First-principles data

With r2SCAN with spin–orbit coupling, we obtain for monoclinic ordered CuInSe0.5S1.5 in C2, #5 (remark: The undoped crystal's own electrons and holes change the coefficient by 10 μV/K or more up to 10¹⁹ per cm³ at 600 K and up to 10²⁰ at 900 K, and the second set's often at heavier doping and lower temperature too. Those values, of which some even have their sign reversed, hang on the gap, and on giving electrons and holes the same relaxation time. r2SCAN usually makes a gap too narrow. HSE06 gives these bands a gap of 1.09 eV) an intrinsic conductivity normalised by the relaxation time τ at 300 K of 0.0065 ×10¹⁸ per Ω m s, an intrinsic conductivity normalised by the relaxation time τ at 600 K of 0.29 ×10¹⁸ per Ω m s and an intrinsic conductivity normalised by the relaxation time τ at 900 K of 1.2 ×10¹⁸ per Ω m s.
Calculations on orthorhombic InCa2N in Cmcm, #63 with HSE06 with spin–orbit coupling yield an intrinsic conductivity normalised by the relaxation time τ at 300 K of 140 ×10¹⁸ per Ω m s, an intrinsic conductivity normalised by the relaxation time τ at 600 K of 140 ×10¹⁸ per Ω m s and an intrinsic conductivity normalised by the relaxation time τ at 900 K of 140 ×10¹⁸ per Ω m s.
With HSE06 with spin–orbit coupling, we obtain for antiperovskite AlY3C an intrinsic conductivity normalised by the relaxation time τ at 300 K of 16 ×10¹⁸ per Ω m s, an intrinsic conductivity normalised by the relaxation time τ at 600 K of 19 ×10¹⁸ per Ω m s and an intrinsic conductivity normalised by the relaxation time τ at 900 K of 23 ×10¹⁸ per Ω m s.
Calculations on tetragonal SnGa2MgAs4 in I-42m, #121 with HSE06 with spin–orbit coupling yield an undoped conductivity σ along lattice vector a divided by scattering time τ at 600 K of 6.7e-05 ×10¹⁸ per Ω m s, an undoped conductivity σ along lattice vector a divided by scattering time τ at 900 K of 0.0046 ×10¹⁸ per Ω m s, an undoped electrical conductivity over relaxation time along the c axis at 600 K of 6.4e-05 ×10¹⁸ per Ω m s and an undoped electrical conductivity over relaxation time along the c axis at 900 K of 0.0044 ×10¹⁸ per Ω m s.
Calculations on orthorhombic IrSc3C4 in Immm, #71 with r2SCAN with spin–orbit coupling (remark: The undoped crystal's own electrons and holes change the coefficient by 10 μV/K or more up to 10²¹ per cm³ at 300 K, up to 10²¹ at 600 K and up to 10²¹ at 900 K, and the second set's often at heavier doping and lower temperature too. Those values hang on the overlap, and on giving electrons and holes the same relaxation time. r2SCAN can close a real gap) yield an intrinsic conductivity normalised by the relaxation time τ at 300 K of 240 ×10¹⁸ per Ω m s, an intrinsic conductivity normalised by the relaxation time τ at 600 K of 240 ×10¹⁸ per Ω m s and an intrinsic conductivity normalised by the relaxation time τ at 900 K of 240 ×10¹⁸ per Ω m s.
With r2SCAN with spin–orbit coupling, we obtain for Sr5Bi2O2 in P4/mmm (remark: The undoped crystal's own electrons and holes change the coefficient by 10 μV/K or more up to 10¹⁸ per cm³ at 600 K and up to 10¹⁹ at 900 K, and the second set's often at heavier doping and lower temperature too. Those values hang on the gap, and on giving electrons and holes the same relaxation time. r2SCAN usually makes a gap too narrow. HSE06 gives these bands a gap of 0.63 eV) an intrinsic conductivity normalised by the relaxation time τ at 300 K of 0.00011 ×10¹⁸ per Ω m s, an intrinsic conductivity normalised by the relaxation time τ at 600 K of 0.028 ×10¹⁸ per Ω m s and an intrinsic conductivity normalised by the relaxation time τ at 900 K of 0.23 ×10¹⁸ per Ω m s.
Calculations on Cu2MgSnSe4 in P-42m with r2SCAN with spin–orbit coupling (remark: The undoped crystal's own electrons and holes change the coefficient by 10 μV/K or more up to 10²⁰ per cm³ at 300 K, up to 10²¹ at 600 K and up to 10²¹ at 900 K, and the second set's often at heavier doping and lower temperature too. Those values, of which some even have their sign reversed, hang on the overlap, and on giving electrons and holes the same relaxation time. r2SCAN can close a real gap. HSE06 gives these bands a gap of 0.40 eV) yield an undoped conductivity σ along lattice vector a divided by scattering time τ at 300 K of 5.4 ×10¹⁸ per Ω m s, an undoped conductivity σ along lattice vector a divided by scattering time τ at 600 K of 8.3 ×10¹⁸ per Ω m s, an undoped conductivity σ along lattice vector a divided by scattering time τ at 900 K of 12 ×10¹⁸ per Ω m s, an undoped electrical conductivity over relaxation time along the c axis at 300 K of 4.4 ×10¹⁸ per Ω m s, an undoped electrical conductivity over relaxation time along the c axis at 600 K of 7.0 ×10¹⁸ per Ω m s and an undoped electrical conductivity over relaxation time along the c axis at 900 K of 11 ×10¹⁸ per Ω m s.
With HSE06 with spin–orbit coupling, we obtain for orthorhombic AlWB in Cmcm, #63 an intrinsic conductivity normalised by the relaxation time τ at 300 K of 220 ×10¹⁸ per Ω m s, an intrinsic conductivity normalised by the relaxation time τ at 600 K of 220 ×10¹⁸ per Ω m s and an intrinsic conductivity normalised by the relaxation time τ at 900 K of 220 ×10¹⁸ per Ω m s.